SrGaTaSe5 (C2/c) by DFT-LDA (remark: doubtful: it includes the strain energy of another functional's geometry) → ΔE_f -0.9 eV per atom
Cu3YP2 (P-3m1, trigonal) by r²SCAN → ΔE_f -0.7 eV per atom